Computed values

Calculations on the band of the Si-O stretch of OH bonded to Si (one mode per cell) at the reacting site after the step O-H* + Hf(OEt)4 → O-Hf(OEt)3* + EtOH on α-cristobalite SiO2(101) with 4.9 single silanols per nm² (1.6 nm² cell) with rev-vdW-DF2 (remark: such values missed their lab check in r2SCAN+rVV10; the product may have lower forms) yield a harmonic wavenumber of 938 cm⁻¹.

Calculations on the band of the skeletal bend at N bonded to two C and Hf (mixed with the skeletal bend at Hf bonded to N and six O; the lower in wavenumber of 2 such; one mode per cell) at the reacting site after the step SiMe2(NMe2)2 → SiMe2(NMe2)* + NMe2* on clean (-111) surface of HfO2 in the monoclinic phase (cell area 1.3 nm²) with PBEsol (remark: such values missed their lab check in r2SCAN+rVV10; the product may have lower forms; less sure, as it couples to atoms that were held) yield a harmonic wavenumber of 335 cm⁻¹.